Simulation summary

| compound | space group | case | functional | remark | result |
|---|---|---|---|---|---|
| Cd5ZnS4Te2 | Pmm2 | - | GGA-PBEsol | - | ΔH$_f$ -0.52 eV atom⁻¹ |
| TaVWSi$_6$ | Fmm2, no. 42 | (010) facet, 7.9 Å slab | r2SCAN+D3(BJ)-ATM | - | N(E) within ~0.2 eV of E$_F$ 0.560 states/eV per atom |
| Y$_2$Pt | Pnma, no. 62 | point defect Zn$_\text{Pt}$, substituted fraction x = 1/8 | r2SCAN+SOC | doubtful: it includes the strain energy of another functional's geometry | substitution energy E$_{sub}$ 2.30 eV |
| Ca$_2$PdCuP$_2$ | P$\bar{6}$m2, no. 187 | - | r²SCAN | doubtful | N(E) within ~0.4 eV of E$_F$ 0.239 states/eV per atom |
| Mg2SeI2 | R-3m | sheet, 1 layer | HSE06+D3 | - | calculated minimum direct energy gap 4.027 eV; hole effective mass (harmonic mean over directions) 0.456 mₑ |
| BiSeI | P2$_1$/m, no. 11 | 2D form, thickness 1 layer | HSE06+D3 | - | avg. NN distance r$_{NN}$ 2.938 Å; thickness d from the bottommost to the topmost atom 3.959 Å; unit-cell edge length a 4.231 Å; b-axis lattice constant 7.449 Å |
| La$_5$GaSe$_4$ | I4/m, no. 87 | - | GGA-PBEsol | - | ΔH$_f$ -1.73 eV atom⁻¹ |
| Ta$_3$Nb$_2$V$_2$N$_7$ | P3m1, no. 156 | - | PET-OMat-S (machine-learned potential) | - | elastic stiffness constant C$_{44}$ 178.4 GPa; Poisson's ratio (Voigt–Reuss–Hill average) 0.231 |
| La3FeGa3Ge2 | P-62m | (10-10) surface, 18.5 Å film | r²SCAN | - | surface energy per unit area 0.84 J m-2 |
| Mg$_2$PdO$_4$ | Cmmm, no. 65 | - | DFT-LDA | - | calculated largest gap near E$_F$ 1.604 eV; calculated HOMO-LUMO energy gap ΔE$_{HL}$ 1.604 eV |
| Fe2RhAu | P4/mmm | neutral Au vacancy, 32-atom cell, from the pure elements | GGA-PBEsol | - | ΔE$_f$ 2.41 eV |
| RbCu$_2$I$_3$ | Pnma, no. 62 | point defect Tl$_\text{Rb}$, substituted fraction x = 1/8 | r²SCAN | - | substitution energy E$_{sub}$ 2.01 eV |
| zircon-type GdVO$_4$ | - | (100) facet, 7.2 Å slab | r²SCAN | - | EA 4.09 eV |
| MgZrNi$_2$ | Amm2, no. 38 | (010) facet, 5.0 Å slab | r2SCAN+rVV10 | - | N(E) within ~0.2 eV of E$_F$ 0.843 states/eV per atom |
| Ge$_6$SiC | Cm, no. 8 | (010) facet, 5.6 Å slab | GGA-PBEsol | - | calculated bandgap energy 0.00 eV |
| β-Y2NCl3 | C2/m | Br substituting for Cl (site 2 of 3), 1 in 18 | r²SCAN | - | calculated largest gap near E$_F$ 2.369 eV; calculated HOMO-LUMO energy gap ΔE$_{HL}$ 2.369 eV |